r2SCAN on HSE06 geometries predicts that Tc at the Zr position ($\mathrm{Tc_{Zr}}$) in monoclinic zirconium oxide (charge +2, spin 1/2, about C1 symmetry, nucleus: Tc with 7 O at 1.81 to 2.34 Å, part of the defect and with the most spin) (remark: not checked against measurements) has a ⁹⁹Tc quadrupole coupling χ = eQV_zz/h of 60.8 MHz.

r2SCAN+rVV10 predicts that the etch step (*Ge)SiF3 + HCl(g) → *GeH + SiClF3(g) (HCl breaking the last Si-Ge back bond) on H/Ge(111) at a coverage of one H on every top-layer Ge atom (lateral cell size: 1.25 nm²) (remark: its k-points omit Γ, so the gap may be too wide) has a slab LUMO energy vs. vacuum after reaction, with any gas-phase product removed of -3.20 eV.

a mean-field microkinetic model on optB88-vdW//rev-vdW-DF2 (worse than guessing on published processes) gives thermal ALD of Cu on Cu(111) from [CuI]3, then HI, then H2 (doses: 10 Pa for 2 s then 100 Pa for 10 s then 100 Pa for 10 s, with 5 s purges) (remark: this model missed its lab check; growth may be false or begin too cold, as the functionals may put it too far downhill; no growth of Cu) a net number of Cu atoms deposited per unit area per cycle at 100 °C of 0.00 atoms/nm² and a net number of Cu atoms deposited per unit area per cycle at 200 °C of 0.00 atoms/nm².

r2SCAN+rVV10 predicts that O$_{3}$ on Pt(111) with one fcc-hollow O per four surface Pt atoms in a (2×2) arrangement (undissociated, 0.94 molecules/nm²) (remark: not checked against measurements; at best metastable, as a reacted form is lower in r2SCAN+rVV10; a bond of the surface opens) has an adsorption energy, negative when adsorption is favourable of -1.69 eV.